{"formula": "Ta2O5", "sg": "Cmmm", "case": "neutral Ta vacancy, oxygen-rich, 28 atoms/cell", "xc": "DFT-PBEsol", "defect formation enthalpy ΔHf [eV]": 3.4}
{"formula": "NiCo2S4", "sg": "I41/amd", "case": "neutral S vacancy, 28-atom cell, from the pure elements", "xc": "DFT-PBEsol", "remark": "doubtful: it includes the strain energy of another functional's geometry", "defect formation enthalpy ΔHf [eV]": 3.0}
{"formula": "willemite-II Si3N4", "sg": "I-43d", "case": "neutral N vacancy, silicon-rich, 28 atoms/cell", "xc": "r2SCAN+D3(BJ)", "remark": "doubtful: it includes the strain energy of another functional's geometry", "defect formation enthalpy ΔHf [eV]": 3.9}
{"formula": "ordered CaMg0.5Cd0.5NI", "sg": "Cmm2", "case": "neutral antisite Mg on the Cd sublattice, supercell size: 32 atoms, reference: pure elements", "xc": "DFT-r2SCAN", "remark": "doubtful: it includes the strain energy of another functional's geometry", "defect formation enthalpy ΔHf [eV]": -1.4}
{"formula": "chalcopyrite ZnGeAs2", "sg": "I-42d", "case": "neutral As vacancy, 32-atom cell, from the pure elements", "xc": "SevenNet-0 (machine-learned potential)", "defect formation enthalpy ΔHf [eV]": 1.5}
{"formula": "AlTaO4", "sg": "P2/c", "case": "neutral O vacancy (next to 1 Al and 2 Ta), supercell size: 24 atoms, reference: pure elements", "xc": "DFT-r2SCAN", "remark": "doubtful: it includes the strain energy of another functional's geometry", "defect formation enthalpy ΔHf [eV]": 6.6}
{"formula": "ScGaN2", "sg": "Pmmn", "case": "neutral N-on-Ga antisite, 32-atom cell, from the pure elements", "xc": "DFT-PBEsol", "remark": "doubtful: it includes the strain energy of another functional's geometry", "defect formation enthalpy ΔHf [eV]": 4.9}
{"formula": "ferroelectric LiTaO3", "case": "neutral O self-interstitial, supercell size: 40 atoms, reference: pure elements", "xc": "MACE-MPA-0 (machine-learned potential)", "defect formation enthalpy ΔHf [eV]": 1.8}
{"formula": "PbSnSTe", "sg": "R3m", "case": "neutral Sn vacancy, 28-atom cell, from the pure elements", "xc": "WC", "remark": "doubtful: it includes the strain energy of another functional's geometry", "defect formation enthalpy ΔHf [eV]": 1.9}
{"formula": "Na4MgAu", "sg": "I422", "case": "neutral Au vacancy, supercell size: 24 atoms, reference: pure elements", "xc": "DFT-PBE", "remark": "doubtful: it includes the strain energy of another functional's geometry", "defect formation enthalpy ΔHf [eV]": 1.5}
{"formula": "BaPtSi3", "sg": "I4mm", "case": "neutral C in an interstitial position, supercell size: 25 atoms, reference: pure elements", "xc": "DFT-PBEsol", "defect formation enthalpy ΔHf [eV]": 1.7}
{"formula": "MgC4H4O4", "sg": "C2", "case": "neutral H interstitial, 26-atom cell, from the pure elements", "xc": "DFT-PBE", "remark": "doubtful: it includes the strain energy of another functional's geometry", "defect formation enthalpy ΔHf [eV]": 2.3}
{"formula": "θ-TaN", "sg": "P-6m2", "case": "neutral N vacancy, tantalum-rich, 36 atoms/cell", "xc": "MACE-MPA-0 (machine-learned potential)", "defect formation enthalpy ΔHf [eV]": 1.5}
{"formula": "MgRuN2", "sg": "R3m", "case": "neutral Mg vacancy, supercell size: 28 atoms, reference: pure elements", "xc": "DFT-r2SCAN", "defect formation enthalpy ΔHf [eV]": 3.5}
{"formula": "ScRu", "sg": "R-3m", "case": "neutral antisite Ru on the Sc sublattice, +2% biaxial (111) strain, 32-atom supercell, Sc-rich conditions", "xc": "DFT (LDA)", "remark": "doubtful: it includes the strain energy of another functional's geometry", "defect formation enthalpy ΔHf [eV]": 2.8}
{"formula": "SiO2", "sg": "Imma", "case": "neutral O vacancy (site 2 of 3), 36-atom cell, O-rich", "xc": "DFT-r2SCAN", "remark": "doubtful: it includes the strain energy of another functional's geometry", "defect formation enthalpy ΔHf [eV]": 6.1}
{"formula": "CdI2-type PdTe2", "case": "neutral Pd self-interstitial, tellurium-rich, 27 atoms/cell", "xc": "MACE-MPA-0 (machine-learned potential)", "defect formation enthalpy ΔHf [eV]": 1.0}
{"formula": "SiC", "sg": "P-6m2", "case": "neutral O in an interstitial position, silicon-rich, 36 atoms/cell", "xc": "SevenNet-l3i5 (machine-learned potential)", "remark": "doubtful: it includes the strain energy of another functional's geometry", "defect formation enthalpy ΔHf [eV]": -6.4}
{"formula": "ordered InGa0.5Al0.5S3", "sg": "R3", "case": "neutral In vacancy (site 2 of 2), supercell size: 30 atoms, reference: pure elements", "xc": "SevenNet-0 (machine-learned potential)", "defect formation enthalpy ΔHf [eV]": 3.2}
{"formula": "ZnO", "case": "neutral Zn vacancy, zinc-rich, 36 atoms/cell", "xc": "PBE+D3", "defect formation enthalpy ΔHf [eV]": 6.0}
{"formula": "GeBiSb3Te7", "sg": "P3m1", "case": "neutral Te vacancy (site 3 of 7), supercell size: 36 atoms, reference: pure elements", "xc": "DFT (LDA)", "remark": "doubtful: it includes the strain energy of another functional's geometry", "defect formation enthalpy ΔHf [eV]": 2.0}
{"formula": "CuAu-I-type GaSb0.5As0.5", "case": "neutral antisite As on the Ga sublattice, supercell size: 32 atoms, reference: pure elements", "xc": "DFT-PBE", "defect formation enthalpy ΔHf [eV]": 1.4}
{"formula": "Nb4AsP3", "sg": "C2", "case": "neutral As vacancy, 32-atom cell, from the pure elements", "xc": "r2SCAN+D3(BJ)", "remark": "doubtful: it includes the strain energy of another functional's geometry", "defect formation enthalpy ΔHf [eV]": 4.3}
{"formula": "TiWN2", "sg": "Cm", "case": "neutral antisite W on the Ti sublattice (site 2 of 2), supercell size: 24 atoms, reference: pure elements", "xc": "DFT-PBE", "defect formation enthalpy ΔHf [eV]": 2.5}
{"formula": "Mg3ZnF8", "sg": "Immm", "case": "neutral F vacancy (site 2 of 3), 36-atom cell, from the pure elements", "xc": "RPBE", "remark": "doubtful: it includes the strain energy of another functional's geometry", "defect formation enthalpy ΔHf [eV]": 5.6}
{"formula": "Ga7PAs4Sb2", "sg": "Cm", "case": "neutral antisite As on the Ga sublattice (site 5 of 7), supercell size: 42 atoms, reference: pure elements", "xc": "PET-OMat-S (machine-learned potential)", "defect formation enthalpy ΔHf [eV]": 1.7}
{"formula": "ordered Ge1.5Si1.5N4", "sg": "P31c", "case": "neutral Ge self-interstitial, supercell size: 28 atoms, reference: pure elements", "xc": "SCAN", "remark": "doubtful: it includes the strain energy of another functional's geometry", "defect formation enthalpy ΔHf [eV]": 4.8}
{"formula": "brownmillerite Ba2In2O5", "case": "neutral In vacancy (6-fold site), supercell size: 36 atoms, reference: pure elements", "xc": "DFT-PBEsol", "defect formation enthalpy ΔHf [eV]": 7.6}
{"formula": "ScGaAlN3", "sg": "P3m1", "case": "neutral antisite Ga on the Al sublattice, supercell size: 24 atoms, reference: pure elements", "xc": "PET-OMat-S (machine-learned potential)", "defect formation enthalpy ΔHf [eV]": 2.3}
{"formula": "Sn2S3Se", "sg": "P3m1", "case": "neutral H interstitial, 24-atom cell, from the pure elements", "xc": "DFT (LDA)", "defect formation enthalpy ΔHf [eV]": 0.3}
{"formula": "NiSnO2Cl2", "sg": "Pmm2", "case": "neutral Ni vacancy, supercell size: 24 atoms, reference: pure elements", "xc": "vdW-DF-cx", "defect formation enthalpy ΔHf [eV]": 1.3}
{"formula": "Bi5SbSeTe8", "sg": "P1", "case": "neutral Se-on-Te antisite (site 6 of 8), 30-atom cell, from the pure elements", "xc": "PBE+D3(BJ)", "defect formation enthalpy ΔHf [eV]": -0.2}